Calculated properties

We ran r2SCAN on a free-standing 1.21 nm thick (010) film of PdSi [Pnma] (7 atomic layers) (remark: not checked against measurements) and found that its E − E_bulk per atom at 0 K is 0.219 eV atom⁻¹ and its excess energy normalized by the nominal surface area at 0 K is 1.43 J/m².
When the bond-breaking step CH₃OH* → CH₃O* + H* on oxygen-precovered molybdenum (110), 8.0 O nm⁻² (A = 1.12 nm²) is calculated with harmonic transition-state theory on RPBE//rev-vdW-DF2 (remark: any barrier to entering the layer is left out), the log10 of the reactive uptake coefficient at 300 °C, excluding site blocking by the layer is -7.4.
We ran r2SCAN on Hf on Si's site next to interstitial F in α-quartz SiO2 [P3221] (net spin 1 μB at charge 0 and 0 μB at charge -1, in a metastable form at charge -1) and found that its mass-weighted structural difference ΔQ = (Σ mi ΔR_i²)^½ between charge states 0 and -1 is 3.76 amu^½ Å and its maximum displacement of any atom between the q = 0 and q = -1 geometries is 0.29 Å.
When one NH3 molecule in TiSi₂O₆ in non-crystalline form (lowest-energy site in one cell, centered 2.16 Å from the nearest atom of the pristine glass, shortest contact N–Ti 2.27 Å) is calculated with PBE0-D3(BJ) on r2SCAN+rVV10 geometries (remark: not checked against measurements; a learned potential made the glass; bonds of the glass change), the incorporation energy relative to the isolated gas species (negative if bound) is -0.90 eV.
When a chlorine-on-sulfur substitution adjacent to a zinc vacancy in zincblende ZnS [F-43m] (charge -1, atom: S with 3 Zn at 2.26 to 2.27 Å, 2.2 Å from the defect) is calculated with HSE06 ΔSCF on r2SCAN geometries (remark: such values missed their lab check, which had only other elements), the S 2p core-level shift relative to the perfect crystal is -1.27 eV.
When W on Ga's site near the interface of amorphous Al2O3 on β-Ga2O3(-201) (0.3 Å into the β-Ga2O3 from interface 1) is calculated with HSE06 (remark: one site in one model; shallow levels aren't counted), the stable charge state at EF = VBM of β-Ga₂O₃ is 3 e and the equilibrium charge state for EF at EC of β-Ga₂O₃ is 1 e.
We ran HSE06 ΔSCF on r2SCAN+rVV10 geometries on a Cl atom (bonded to Cl) of intact adsorbed Cl2 on hydroxylated wurtzite ZnO(0001), with 5.6 bridging OH per nm² (coverage 0.92 per nm²) (remark: not checked against measurements; the slab has an unscreened polarization field; partly dissociated, with a bond stretched by over 18%; at best metastable, as a reacted form is lower; a bond of the surface opens; less sure, as electrons probably drifted into a level that the hole pulls down) and found that its ΔBE(Cl 2p3/2) vs. Cl bonded to Cl in Cl₂(g) is -6.01 eV.
We ran r2SCAN on an O atom (bonded to 4 In; 2.53 Å from the defect) at an O vacancy with one H 3.4 Å away (charge -1; as H on metal; the missing O was bonded to 2 In, 1 Ga and 1 Zn; the metals nearest to the vacant site are In at 1.9 Å, In at 1.9 Å, In at 2.5 Å, Zn at 2.5 Å and Ga at 3.3 Å) in amorphous In-Ga-Zn oxide (In:Ga:Zn = 3:1:1) (remark: such values missed their lab check; a learned potential made the glass; metals trap two of the electrons, and in HSE06 such forms are almost never as stable as charge +1) and found that its oxygen-17 quadrupolar coupling C_Q is -3.67 MHz and its quadrupole asymmetry parameter η is 0.56.